DFT results

crystal, space group, system, functional, remark, result
cubic barium titanate, -, -1.6% isotropic strain within the (001) plane, DFT-PBEsol, doubtful, orientationally averaged effective hole mass (harmonic average) 1.138 mₑ
magnesium lutetium tantalum oxide Mg2LuTaO6, R3, -, DFT-HSE06, doubtful, orientationally averaged effective hole mass (harmonic average) 2.038 mₑ
thorium rhodium arsenide ThRhAs, F-43m, in the ThRhSb lattice, DFT-r2SCAN, doubtful: the gap is so narrow that the bands may be inverted, orientationally averaged effective hole mass (harmonic average) 0.138 mₑ
fcc Ar, Fm-3m, -, rVV10, doubtful, orientationally averaged effective hole mass (harmonic average) 2.210 mₑ
magnesium silver zirconium selenide MgAg2ZrSe4, I-4, -, DFT-PBEsol, -, orientationally averaged effective hole mass (harmonic average) 1.026 mₑ; G_VRH 8.60 GPa; Hill-averaged Young's modulus 24.47 GPa; elastic tensor component C11 60.87 GPa; elastic tensor component C12 47.23 GPa
orthorhombic magnesium silicon nitride, -, -, AK13, -, orientationally averaged effective hole mass (harmonic average) 1.648 mₑ; median optical excitation energy 10.64 eV
rubidium chloride RbCl3, R-3m, -, DFT-PBEsol, doubtful, orientationally averaged effective hole mass (harmonic average) 2.178 mₑ
AlGa3P2As2, R3m, -, DFT-PBEsol, -, orientationally averaged effective hole mass (harmonic average) 0.175 mₑ
Sr2AuO2I, R-3m, -, DFT-r2SCAN, doubtful, orientationally averaged effective hole mass (harmonic average) 6.559 mₑ
CsMg2Cd2As3, P4mm, -, WC, -, orientationally averaged effective hole mass (harmonic average) 0.345 mₑ; total energy with respect to the P-4m2 structure 15.81 meV/atom
lead nickel fluoride Pb2NiF6, P-3m1, -, DFT-PBEsol, doubtful, orientationally averaged effective hole mass (harmonic average) 7.690 mₑ
InGa3BP5, R3m, -, BEEF-vdW, doubtful: the gap is so narrow that the bands may be inverted, orientationally averaged effective hole mass (harmonic average) 0.261 mₑ
Cu2AlBO4, I-4, -, AK13, doubtful, orientationally averaged effective hole mass (harmonic average) 5.725 mₑ
Li2BaGeSTeSe2, Cm, -, DFT-r2SCAN, -, orientationally averaged effective hole mass (harmonic average) 0.774 mₑ
beryllium cadmium telluride BeCd5Te6, P3m1, -, DFT (LDA), -, orientationally averaged effective hole mass (harmonic average) 0.179 mₑ
Cd2BiSbO6, R-3, -, DFT-PBEsol, -, orientationally averaged effective hole mass (harmonic average) 1.071 mₑ; median optical excitation energy 5.933 eV
zinc gallium tin nitride ZnGa2SnN4, Pm, -, r²SCAN+rVV10, -, orientationally averaged effective hole mass (harmonic average) 0.326 mₑ
lithium tetraselenophosphate (Li3PSe4), Pmn2_1, -2.4% isotropic strain within the (010) plane, HISS, doubtful, orientationally averaged effective hole mass (harmonic average) 1.261 mₑ
strontium indate (SrIn2O4), Ama2, +0.75% isotropic strain within the (001) plane, DFT-r2SCAN, -, orientationally averaged effective hole mass (harmonic average) 1.264 mₑ; energy relative to the unstrained structure 0.533 meV/atom; mean in-plane stress σ∥ (positive = tensile) 0.839 GPa
Y4S3O4, Amm2, -, SCAN, -, orientationally averaged effective hole mass (harmonic average) 0.906 mₑ
magnesium mercury zinc oxide Mg3HgZn3O7, R3m, -, DFT-r2SCAN, -, orientationally averaged effective hole mass (harmonic average) 0.671 mₑ
barium silver aluminum fluoride BaAgAlF6, P312, at p = 3 GPa, AM05, doubtful, orientationally averaged effective hole mass (harmonic average) 6.957 mₑ
hafnium oxide (HfO2), Pa-3, -, PBEsol+U, doubtful, orientationally averaged effective hole mass (harmonic average) 1.188 mₑ
LiF5, I41/amd, -, r²SCAN+D3(BJ), doubtful, orientationally averaged effective hole mass (harmonic average) 0.746 mₑ
SO2, Aea2, -, rev-vdW-DF2, -, orientationally averaged effective hole mass (harmonic average) 1.960 mₑ
LaCdPS, R-3m, -, rev-vdW-DF2, -, orientationally averaged effective hole mass (harmonic average) 0.653 mₑ
Ca8Te3SeF8, C2/m, -, DFT-PBEsol, doubtful, orientationally averaged effective hole mass (harmonic average) 0.503 mₑ
C10H5ClO3, P-1, -, optB88-vdW, doubtful, orientationally averaged effective hole mass (harmonic average) 6.747 mₑ
C5H8NO3PS, P21/c, at 4.5 GPa, DFT (LDA), -, orientationally averaged effective hole mass (harmonic average) 3.167 mₑ
SrPbZr3O8, Cm, -, DFT-HSE06, doubtful, orientationally averaged effective hole mass (harmonic average) 1.426 mₑ
SiBr3At, Pmn21, -, mTASK, -, orientationally averaged effective hole mass (harmonic average) 2.149 mₑ
C3H12InN, R3m, -, r²SCAN+D3(BJ), doubtful: it relaxed to a cell whose proportions differ from the given one's by over 8%, orientationally averaged effective hole mass (harmonic average) 1.796 mₑ